strained cells' stresses (r²SCAN+rVV10) gives GeSi2Te6 (space group C2/c) a longitudinal (P-wave) modulus fed into AMSET of 38 GPa.
r²SCAN+rVV10 predicts that fcc indium metal has a magnetic moment of 0.00 μB per atom.
r2SCAN gives the (011) surface of Bi24O33(AsO4)2 (space group P222) (remark: perhaps lowered by a distortion) a specific surface energy of 0.68 J m-2.
r2SCAN gives the (041) surface of LaAg4Ga2 (space group Cmmm) a workfunction of 3.88 eV.